{"formula": "ZnSb2Se", "sg": "R3m, #160", "case": "on the lattice of ZnSb2Te", "xc": "r²SCAN+D3(BJ)", "⟨dNN⟩ [Å]": 2.688, "⟨dNN⟩ (Se site, 3-fold coordination) [Å]": 2.498}
{"formula": "In3Al3PN5", "sg": "P3m1", "xc": "MS-PBEl", "volume per atom [A^3/atom]": 14.4}
{"formula": "Sc2AgF8", "sg": "C2/m, #12", "xc": "r²SCAN", "theoretical band gap [eV]": 0.00}
{"formula": "alpha-As2Te3", "case": "-3% uniaxial strain along [001]", "xc": "rVV10", "strain energy per atom [meV per atom]": 2.905, "axial stress under uniaxial loading (tensile positive) [GPa]": -1.010}